tetragonal HfTi3N4 (space group P4/mmm), neutral vacant nitrogen site (Va_N) (next to 1 Hf and 5 Ti), 32-atom simulation cell, with respect to the elemental phases by PET-OMat-S (machine-learned potential) → E_f 2.88 eV